An O atom (in C5H7O2, which has no bond to the surface; bonded to C; accepting 3 H bonds from N; one of 2 alike) of reacted acetylacetone (enol) (split into C5H7O2 (with no bond to the surface) and H (on N)) on AlN(10-10) fully covered with Al-NH2 and N-H groups (one NH2 per top Al, one H per top N) (coverage 1.08 per nm²) was studied in PBEsol ΔSCF on r2SCAN+rVV10 geometries (remark: not checked against measurements; other products may be lower), where its O 1s binding energy shift relative to O bonded to C in gas-phase acetylacetone equals -2.35 eV.
An O atom (in C11H10Co2O5; bonded to C; O-C 1.18 Å) of the adsorbed product of the step CCTBA → CO* + C11H10Co2O5* (CCTBA dissociates at its Co-C bond) on adsorbate-free Co(0001) (coverage 1.19 per nm²) was studied in RPBE ΔSCF on r2SCAN+rVV10 geometries (remark: not checked against measurements; the product may have lower forms), where its ΔEB(O 1s) + Φ(adsorbate-free surface), relative to gaseous Co2(CO)6(HC≡CtBu), O bonded to C equals -3.36 eV.
An O atom (bonded to 1 Si at 1.58 Å and 1 Ga at 1.80 Å with an angle of 124°; 3.1 Å from the defect's centre; 1.4 Å into the amorphous SiO2 from the interface at the N face (000-1) of Al0.25Ga0.75N) at an N dangling bond (backed by two Ga and one Al) with O in place of the N (charge 0; 1.1 Å into the Al0.25Ga0.75N from the interface at the N face (000-1) of Al0.25Ga0.75N) in a stack of polar-oriented Al0.25Ga0.75N with SiO2 overlayers was studied in PBEsol ΔSCF on HSE06 geometries (remark: atoms' shifts narrowly missed their lab check; one small model of the interface), where its XPS binding-energy shift of O 1s from the same atom's defect-free value equals -0.11 eV, its initial-state O 1s binding energy shift relative to the same atom in the defect-free structure equals -0.15 eV and its O 1s ΔBE, final-state part (with defect minus without, same atom) equals 0.04 eV.
Within HSE06 ΔSCF on r2SCAN+rVV10 geometries, an O atom (in C4H13HfN2O; bonded to H and Hf; accepting an H bond from O) of the adsorbed product of the step O-Hf(NMe2)3* + H2O → O-Hf(NMe2)2(OH)* + HNMe2 (earlier: Hf(NMe2)4 binds at O-H and loses NMe2 as HNMe2) on amorphous InGaZnO4 with 6.9 OH per nm² (coverage 0.86 per nm²) (remark: not checked against measurements; one small patch, and a learned potential made the glass; the surface is metastable, as it has a lower form; the product may have lower forms) is found to have a XPS chemical shift of O 1s vs. O bonded to 2 H in H2O(g) of -3.76 eV.
Within HSE06 ΔSCF, an O atom (bonded to 1 H at 0.97 Å, 1 Si at 1.68 Å and 1 Al at 2.01 Å; bonded to the added H; 0.5 Å into the amorphous SiO2 from the interface) at an O vacancy with added 2 H (charge +4; 1.4 Å into the amorphous Al2O3 from the interface) in a stack of all-amorphous Al2O3-on-SiO2 stack (remark: atoms' shifts narrowly missed their lab check; one small model of the interface; includes a wider rearrangement of the stack; an unsure alignment; the passivant doesn't stay bonded at the defect) is found to have a XPS binding-energy shift of O 1s from the same atom's defect-free value of 3.86 eV.
An O atom (neighbours Zn at 1.92 Å (which has 3 O), Zn at 1.93 Å (4 O), Zn at 1.97 Å (4 O), Zn at 2.13 Å (5 O); 3.31 Å from the defect) at an O vacancy (charge +2; the missing O was bonded to 1 In and 3 Zn; nearest metals Zn at 2.3 Å, In at 2.4 Å, Zn at 2.8 Å, Zn at 2.9 Å and Zn at 3.0 Å) in amorphous InZnO_x (In/Zn = 1/2) was studied in r2SCAN ΔSCF (remark: not checked against measurements; a learned potential made the glass; without the cell's charged background, about 0.2 eV higher per unit of positive charge), where its O 1s chemical shift in binding energy, referenced to the average of all O sites in the defect-free film equals 0.50 eV.
Within PBEsol ΔSCF on r2SCAN geometries, a complex of Li at the Zn position and a Li interstitial defect in zinc monoxide (ZnO) (charge 0, atom: O with 2 Li at 1.95 to 1.96 Å and 3 Zn at 1.97 to 2.00 Å, 1.9 Å from the defect) (remark: such values missed their lab check) is found to have a change in oxygen 1s binding energy from its perfect-crystal value of -0.17 eV.
La on Hf's site next to Y on Hf's site in HfZrO4 (Pc) (polar orthorhombic phase, Hf and Zr in alternate (001) planes, charge 0, atom: O with 1 O at 1.49 Å, 1 Zr at 2.15 Å, 1 Y at 2.25 Å and 1 La at 2.49 Å, 2.3 Å from the defect) was studied in HSE06 ΔSCF on r2SCAN geometries (remark: such values missed their lab check), where its O 1s binding energy shift with respect to the corresponding site in the pristine bulk equals 3.27 eV and its O 1s core-level shift with respect to the site-averaged pristine bulk value equals 3.03 eV.
Within HSE06 ΔSCF on r2SCAN geometries, an O atom (of a hydroxyl; neighbours In at 2.14 Å (which has 6 O), In at 2.40 Å (5 O); H at 0.988 Å; 0.99 Å from the defect) at an O vacancy holding two H (charge +2; as one H on metal and a hydroxyl; the missing O was bonded to 2 In and 1 Ga; nearest metals Ga at 1.8 Å, In at 2.3 Å, In at 2.4 Å, Zn at 3.4 Å and Zn at 3.7 Å) in amorphous indium gallium zinc oxide with an atomic ratio of In:Ga:Zn = 5:1:6 (remark: a learned potential made the glass; without the cell's charged background, about 0.2 eV higher per unit of positive charge) is found to have an O 1s chemical shift in binding energy, referenced to the average of all O sites in the defect-free film of 0.92 eV.
Within HSE06 ΔSCF on r2SCAN geometries, an O atom (neighbours In at 2.15 Å (which has 6 O), In at 2.17 Å (5 O), In at 2.28 Å (6 O), In at 2.37 Å (5 O); 2.5 Å from the defect) at an O vacancy (charge +2; the missing O was bonded to 3 In; nearest metals In at 2.3 Å, In at 2.7 Å, In at 2.8 Å, Zn at 2.9 Å and Zn at 3.0 Å) in amorphous InZnO_x (In/Zn = 2/1) (remark: not checked against measurements; a learned potential made the glass; includes a lasting rearrangement of the glass; without the cell's charged background, about 0.2 eV higher per unit of positive charge) is found to have an O 1s chemical shift in binding energy, referenced to the average of all O sites in the defect-free film of -0.07 eV.
An O atom (bonded to 1 Si at 1.59 Å and 1 Hf at 2.03 Å with an angle of 119°; 2.6 Å from the defect's centre; 1.1 Å into the amorphous SiO2 from the interface) at an O vacancy with added N (charge +1; 0.6 Å into the orthorhombic Hf0.5Zr0.5O2 from the interface) in a stack of orthorhombic Hf0.5Zr0.5O2(100) film on an amorphous SiO2 substrate was studied in r2SCAN ΔSCF on HSE06 geometries (remark: atoms' shifts narrowly missed their lab check; one small model of the interface; the alloy is an ordered stand-in; includes a wider rearrangement of the stack; includes this model's interface dipole), where its oxygen 1s binding-energy shift relative to the mean line inside defect-free orthorhombic Hf0.5Zr0.5O2 equals 0.36 eV.
An O atom (neighbours Ga at 1.85 Å (which has 4 O), Zn at 2.00 Å (3 O), In at 2.05 Å (5 O), Zn at 2.42 Å (6 O); 2.78 Å from the defect) at an O vacancy (charge 0; the missing O was bonded to 1 In and 2 Zn; nearest metals Zn at 1.7 Å, Zn at 1.8 Å, In at 1.8 Å, In at 3.2 Å and Ga at 3.5 Å) in amorphous indium gallium zinc oxide with an atomic ratio of In:Ga:Zn = 3:1:2 was studied in LAK ΔSCF on r2SCAN geometries (remark: not checked against measurements; a learned potential made the glass), where its O 1s chemical shift in binding energy, referenced to the average of all O sites in the defect-free film equals 0.36 eV.
Within LAK ΔSCF on r2SCAN geometries, an O atom (neighbours In at 2.16 Å (which has 5 O), In at 2.19 Å (5 O), In at 2.24 Å (5 O); 2.52 Å from the defect) at an O vacancy with one H 3.3 Å away (charge -1; as H on metal; the missing O was bonded to 3 In; the metals nearest to the vacant site are In at 1.4 Å, In at 1.9 Å, In at 2.3 Å, In at 3.1 Å and In at 3.8 Å) in In2O3 (amorphous) (remark: not checked against measurements; a learned potential made the glass; metals trap two of the electrons, and in HSE06 such forms are almost never as stable as charge +1; without the cell's charged background, about 0.2 eV higher per unit of positive charge) is found to have an O 1s chemical shift in binding energy, referenced to the average of all O sites in the defect-free film of -1.23 eV.
A complex of Si at the Zr position and Y at the Zr position in monoclinic zirconium oxide (No. 14) (charge -1, atom: O with 1 Si at 1.64 Å, 1 Zr at 2.25 Å and 1 Y at 2.35 Å, 1.6 Å from the defect) was studied in HSE06 ΔSCF on r2SCAN geometries (remark: such values missed their lab check), where its O 1s binding energy shift with respect to the corresponding site in the pristine bulk equals 0.50 eV and its O 1s core-level shift with respect to the site-averaged pristine bulk value equals 0.25 eV.
An O atom (of a hydroxyl; neighbours Zn at 2.01 Å (which has 4 O), Zn at 2.01 Å (4 O), Ga at 2.03 Å (5 O); H at 0.997 Å; 1.0 Å from the defect) at interstitial H (charge +1; as a hydroxyl; nearest metals Zn at 2.3 Å, Zn at 2.4 Å, Ga at 2.5 Å, Zn at 2.6 Å and Ga at 2.7 Å) in amorphous indium gallium zinc oxide with an atomic ratio of In:Ga:Zn = 1:3:6 was studied in HSE06 ΔSCF on r2SCAN geometries (remark: a learned potential made the glass; without the cell's charged background, about 0.2 eV higher per unit of positive charge), where its O 1s chemical shift in binding energy, referenced to the average of all O sites in the defect-free film equals 1.04 eV.
A complex of Si at the Hf position and a Cu interstitial defect in m-hafnium dioxide (charge +1, atom: O with 1 Si at 1.89 Å, 1 Cu at 2.05 Å and 2 Hf at 2.19 to 2.39 Å, 1.9 Å from the defect) was studied in r2SCAN ΔSCF (remark: such values missed their lab check), where its O 1s binding energy shift with respect to the corresponding site in the pristine bulk equals 0.58 eV, its O 1s core-level shift with respect to the site-averaged pristine bulk value equals 0.33 eV, its initial-state contribution to the O 1s core-level shift relative to the same site in the perfect crystal equals 0.80 eV and its core-hole screening component of the oxygen 1s XPS chemical shift vs. the same crystallographic site in the defect-free crystal equals -0.22 eV.
Within r2SCAN ΔSCF on r2SCAN+rVV10 geometries, an O atom (in GeH3O3; bonded to 2 O) of the adsorbed product of the step O-GeH3* + O3 → O-GeH2(OOOH)* (earlier: Ge2H6 binds at O-H and loses GeH3 as GeH4; GeH3 = germyl) on α-cristobalite SiO2(101) with 4.9 single silanols per nm² (coverage 0.61 per nm²) (remark: not checked against measurements; the product may have lower forms; less sure, as electrons probably drifted into a level that the hole pulls down) is found to have a ΔBE O 1s (ref. O bonded to 2 O in gas-phase O3) of -6.30 eV and a final-state (screening) contribution to the O 1s core-level binding-energy shift relative to O bonded to 2 O in gaseous O3 of -1.79 eV.
Within r2SCAN ΔSCF, an O atom (of a hydroxyl; neighbours Zn at 2.03 Å (which has 5 O), Zn at 2.20 Å (4 O), In at 2.28 Å (5 O); H at 0.968 Å; 0.97 Å from the defect) at interstitial H (charge +1; as a hydroxyl; nearest metals Zn at 2.5 Å, Zn at 2.6 Å, In at 2.8 Å, In at 2.8 Å and In at 3.2 Å) in amorphous indium gallium zinc oxide with an atomic ratio of In:Ga:Zn = 2:1:2 (remark: a learned potential made the glass; includes a lasting rearrangement of the glass; without the cell's charged background, about 0.2 eV higher per unit of positive charge) is found to have an O 1s chemical shift in binding energy, referenced to the average of all O sites in the defect-free film of 1.29 eV.
An O atom (in CHO2; bonded to C; accepting an H bond from O) of the adsorbed product of the step OH* + HCOOH → O2CH* + H2O on hydroxylated SnO2(110) surface of rutile carrying 4.7 terminal plus 4.7 bridging OH per nm² (coverage 0.78 per nm²) was studied in PBEsol ΔSCF on r2SCAN+rVV10 geometries (remark: not checked against measurements; the product may have lower forms), where its O 1s core-level shift (CLS) from the line of O bound to C in gas-phase HCOOH equals -1.71 eV.
An O atom (neighbours Ga at 1.79 Å (which has 4 O), In at 2.01 Å (5 O), Zn at 2.03 Å (5 O); 2.15 Å from the defect) at an O vacancy holding one H (charge +1; as H on metal; the missing O was bonded to 2 In and 2 Ga; nearest metals In at 2.1 Å, Ga at 2.2 Å, Ga at 2.4 Å, In at 2.5 Å and Zn at 2.9 Å) in amorphous indium gallium zinc oxide with an atomic ratio of In:Ga:Zn = 2:3:1 was studied in LAK ΔSCF on r2SCAN geometries (remark: not checked against measurements; a learned potential made the glass; without the cell's charged background, about 0.2 eV higher per unit of positive charge), where its O 1s chemical shift in binding energy, referenced to the average of all O sites in the defect-free film equals -0.44 eV.
Within PBEsol ΔSCF on HSE06 geometries, an O atom (bonded to 3 Hf at 2.01 to 2.22 Å; 2.3 Å from the defect's centre; 2.3 Å into the amorphous HfO2 from the interface) at an O vacancy with added H (charge -1; 1.5 Å into the amorphous HfO2 from the interface) in a stack of amorphous HfO2 on amorphous SiO2 (remark: atoms' shifts narrowly missed their lab check; one small model of the interface) is found to have an O 1s core-electron binding energy shift (ΔCEBE), zeroed at the interior average of the amorphous HfO2 film without the defect of 0.34 eV, an O 1s core-level shift in the initial-state approximation, relative to the average for atoms inside the amorphous HfO2 in the absence of the defect of 0.32 eV and a total minus initial-state O 1s BE shift, both measured from the mean line inside the amorphous HfO2 with the defect absent of 0.02 eV.
An O atom (bonded to 4 Al at 1.81 to 2.13 Å; 2.3 Å from the defect's centre; 5.0 Å into the amorphous Al2O3 from the interface at the Si face (0001) of 4H-SiC) at an O vacancy (charge 0; 5.3 Å into the amorphous Al2O3 from the interface at the C face (000-1) of 4H-SiC) in a stack of Al2O3/4H-SiC(0001) was studied in PBEsol ΔSCF on HSE06 geometries (remark: atoms' shifts narrowly missed their lab check; one small model of the interface; not converged with the cell's size), where its O 1s core-electron binding energy shift (ΔCEBE), zeroed at the interior average of the amorphous Al2O3 film without the defect equals 0.27 eV and its O 1s core-level shift in the initial-state approximation, relative to the average for atoms inside the amorphous Al2O3 in the absence of the defect equals 0.50 eV.
Within HSE06 ΔSCF on r2SCAN geometries, a complex of an O vacancy and a H interstitial defect in α-quartz germanium oxide (charge -1, atom: O with 2 Ge at 1.73 to 1.83 Å, 2.8 Å from the defect) (remark: such values missed their lab check) is found to have a change in oxygen 1s binding energy from its perfect-crystal value of -1.40 eV.
Within HSE06 ΔSCF on r2SCAN geometries, an O atom (of a hydroxyl; neighbours Zn at 1.98 Å (which has 4 O), Ga at 2.03 Å (5 O); H at 0.968 Å; 0.97 Å from the defect) at interstitial H (charge +1; as a hydroxyl; nearest metals Zn at 2.3 Å, Ga at 2.4 Å, Zn at 2.8 Å, Ga at 3.0 Å and Ga at 3.1 Å) in amorphous GaZnO_x (Ga/Zn = 2/1) (remark: a learned potential made the glass; without the cell's charged background, about 0.2 eV higher per unit of positive charge) is found to have an O 1s chemical shift in binding energy, referenced to the average of all O sites in the defect-free film of 0.68 eV.